DFT (PBEsol) run on Li1 S2 Sb1 (space group C2/c), biaxial ε∥ = -0.5%, (100) plane finished: energy relative to the unstrained cell = 0.300 meV/atom, mean in-plane stress, positive in tension = -0.419 GPa